First-principles data

Compound, Space group, System, Theory, Remark, Threshold displacement energy for any permanent damage [eV]
GaSb, F-43m, "recoiling Sb atom, bonded to 4 Ga, 144-atom cell at 0 K, kicked about 3° off [111], 68° from pointing at a bonded neighbour, on a line that passes 2.3 Å from the Ga atom 4.5 Å ahead", r2SCAN molecular dynamics, not checked against measurements, 11.4